Simulation summary

hydroxylated monoclinic HfO2(-111), with 2.3 terminal OH and 2.3 bridging OH per nm², band of the Hf-O stretch of OH bonded to two Hf (mixed with the bend of OH bonded to two Hf; antisymmetric Hf-O stretch of O bonded to four Hf; the lower in wavenumber of 2 such; one mode per cell) at the reacting site before the step O-H* + O-Hf(OH)3* → (O)2Hf(OH)2* + H2O (earlier: HfCl4 binds at O-H and loses Cl as HCl, then H2O replaces the grafted group's Cl with OH, releasing HCl (three times)), 1.3 nm² cell
functional: r²SCAN+rVV10
remark: such values missed their lab check in r2SCAN+rVV10; less sure, as it couples to atoms that were held
band position (harmonic approximation): 471 1/cm
harmonic vibrational frequency upon H-to-D isotopic substitution: 442 1/cm

a-Al2O3/a-InGaZnO4 stack, O atom (bonded to 1 H at 0.97 Å and 2 In at 2.15 to 2.22 Å; bonded to the added H; 6.9 Å into the amorphous InGaZnO4 from the interface) at W on Ga's site with added H (charge +4; 6.7 Å into the amorphous InGaZnO4 from the interface) in a stack
functional: HSE06
remark: one small model of the interface; includes a wider rearrangement of the stack
ground-state intrinsic atomic orbital (IAO) charge on the oxygen atom: -0.80 e

quartz (silica) (P3_221), sulfur-hydrogen pair (S_O–H_i), net spin 0 μB at charge +1 and 1 μB at charge 0, in a metastable form at charge 0
functional: HSE06
remark: one charge is never the lowest (negative U); other motions may carry the capture; one vibration describes it poorly; from an extrapolated curve; such barriers missed their lab check, and real ones can be far lower
non-radiative hole-capture barrier by Marcus theory, starting from charge state 0: 0.49 eV

cubic SiC (silicon carbide) (F-43m), in shear on (001) along [110], other stresses relaxed
functional: r2SCAN
remark: not checked against measurements
engineering shear strain γm corresponding to the stress maximum: 28 %